Calculated properties

[DFT (r2SCAN)] Zn on Si's site near the interface of amorphous SiO2 on amorphous InGaZnO4, 1.1 Å into the amorphous SiO2 from interface 1, at a site bonded to 4 O (remark: one site in one model; shallow levels aren't counted; includes a wider rearrangement of the stack): stable charge with the Fermi level at the VBM of amorphous InGaZnO4 = 0.00 e, stable charge with the Fermi level at the CBM of amorphous InGaZnO4 = -2 e
[hybrid DFT (HSE06)] Mg on Ga's site with added H near the interface of amorphous HfO2 on amorphous InGaZnO4, 3.1 Å into the amorphous InGaZnO4 from interface 1 (remark: one site in one model; shallow levels aren't counted; its depth differs with its charge): stable charge with the Fermi level at the VBM of amorphous InGaZnO4 = 2 e, stable charge with the Fermi level at the CBM of amorphous InGaZnO4 = 0.00 e